Calculated properties

formula & functional & result \\
\hline
TiN electrode on the HfO$_{2}$/SiO$_{2}$ bilayer (2.2 nm/0.7 nm) with 1 aluminum and 2 zirconium atoms at the cap plane, 3 O-plane and 4 contact-plane sites unoccupied, and 2 oxygen atom(s) at the second plane & our DFT code (PBE) & threshold voltage -0.145 V; log10 of the gate leakage -3.62 A/cm²; effective work function 4.07 eV; work of separation 7.62 J/m² \\
TiC electrode on a HfO$_{2}$/SiO$_{2}$ bilayer (2.1 nm/0.7 nm) with the oxygen plane missing 3 of its atoms, the contact plane missing 4 and the second plane containing 1 nitrogen & VASP (PBE) & threshold voltage 0.918 V; log10 of the gate leakage -11.4 A/cm²; channel charge 0.000159 10¹²/cm²; effective work function 5.13 eV \\